Calculated properties

| Formula | Space group | Case | Functional | Remark | Computed Eg^dir [eV] |
|---|---|---|---|---|---|
| orthorhombic LiCNS(010) | Pnma | 7.3 Å film | r2SCAN meta-GGA | doubtful: the cells may differ in a second way, such as a distortion that only some of them made, so their differences needn't come from the stated change | 4.715 |
| monoclinic CrAgO₃F | C2/m | atomically thin sheet, 1 layer | HSE06+D3 | - | 3.313 |